DFT results

According to RPBE, W at the Σ7 (21-30)[0001] symmetric tilt grain boundary in hcp Ru (solute concentration per unit boundary area: 1.64 nm⁻²) (remark: the same calculation in r2SCAN missed its lab check) has a segregation energy from its most stable site in bulk Ru (negative if bound) (most stable site) of -0.30 eV.